Computed values

When hexagonal InCu (P6_3/mmc) (external pressure of 10 GPa) is calculated with HSE06 hybrid DFT, the lowest optical phonon at the zone centre (negative if imaginary) is 119.5 cm⁻¹. We ran DFT (PBEsol) on orthorhombic ScNb2B4 (Immm) and found that its volume is 10.5 Å³/atom. When triclinic In3Au6BiSb2 (P1) is calculated with HISS+SOC (remark: doubtful: it includes the strain energy of another functional's geometry), the energy of mixing from InAu2Sb and InAu2Bi in the Pm structure is 1.916 meV/atom. When rhombohedral V2Mo3 (R-3m) is calculated with DFT (PBEsol) (remark: without LO-TO splitting), the top optical phonon is 274 cm-1. When rhombohedral HfSnPtSe6 (R3) is calculated with PET-OMat-S+D3(BJ) (machine-learned potential) (remark: without LO-TO splitting), the top optical phonon is 224 cm-1. We ran RS-DDH on orthorhombic GaAl2P3 (Imm2) (+2% (001) biaxial strain) and found that its calculated smallest direct gap is 2.598 eV. We ran DFT-LDA on monoclinic ZnHg2S3 (Cc) (remark: doubtful: it includes the strain energy of another functional's geometry) and found that its energy of formation is -0.59 eV/atom. We ran DFT (PBEsol) on SnZn4Se5 (Imm2) (+0.5% biaxial strain in the (001) plane) and found that its energy relative to the unstrained cell is 0.191 meV/atom and its mean in-plane stress, positive in tension is 0.248 GPa. When VNi6Bi (P4/mmm) (-1% biaxial strain in the (001) plane) is calculated with r2SCAN meta-GGA (remark: doubtful: the average over energy may be far from the value at the Fermi level itself, and can even change the other way), the density of states within about 0.2 eV of the Fermi level is 0.738 states/eV per atom. When trigonal Al3P2As (P3m1) is calculated with DFT (PBEsol), the transverse speed of sound in a polycrystal is 3.932 km/s and the elastic Debye temperature is 470.7 K. We ran DFT (PBEsol) on NaLuRuH6 (F-43m) and found that its bulk modulus is 75 GPa. We ran DFT (PBEsol) on triclinic Mg4Cd2TeSe5 (P1) (under uniaxial strain of +1% in the [001] direction) (remark: without LO-TO splitting) and found that its top optical phonon is 290 cm-1. When monoclinic Pt2Ge2TeS (P2_1) (external pressure of 10 GPa) is calculated with PBE0-1/3+SOC, the volume is 17.5 Å³/atom. We ran DFT (PBEsol) on Hg5S2Se3 (R3m) (remark: without LO-TO splitting) and found that its top optical phonon is 267 cm-1. When wurtzite cadmium selenide (P6_3mc) is calculated with DFT (PBEsol) (remark: without LO-TO splitting), the top optical phonon is 185 cm-1. When tetragonal In2B2AsSb3 (P-4m2) is calculated with DFT (PBEsol), the elastic Debye temperature is 250.3 K.